First-principles data

a-HfO₂ slab with 6.7 surface OH per nm², reaction O-[C3H9Si]* + Hf(OtBu)4 → O-Hf(OtBu)3* + [C3H9Si]OtBu (Hf(OtBu)4 = tetrakis(tert-butoxo)hafnium) at a full inhibitor layer of (dimethylamino)trimethylsilane (bound by SiMe3(NMe2) + H* → SiC3H9* + C2H7N; 2.5 per nm²), 10 Pa gas pressure, 1.19 nm² cell by transition-state theory on rev-vdW-DF2//r²SCAN+rVV10 (remark: not checked against measurements; crowded by its periodic images; one patch of a glass that a learned potential made; with estimated vibrations) -> common logarithm of the forward reaction rate coefficient (per second, from the adsorbed state) at 250 °C -10.4
a-SiO₂ slab with 4.1 surface OH per nm², reaction O-[C10H23Si]* + HfCl4 → O-HfCl3* + [C10H23Si]Cl at a full inhibitor layer of (dimethylamino)dimethyl(octyl)silane (bound by SiMe2(nOct)(NMe2) + H* → SiC10H23* + C2H7N; 2.8 per nm²), less one molecule per cell,, 10 Pa gas pressure, 1.45 nm² cell by transition-state theory on optB88-vdW//r²SCAN+rVV10 (remark: not checked against measurements; an unconfirmed saddle; one patch of a glass that a learned potential made; the reference layer relaxed to a lower form; the slab has a lower form; with estimated vibrations) -> common logarithm of the forward reaction rate coefficient (per second, from the adsorbed state) at 250 °C -7.4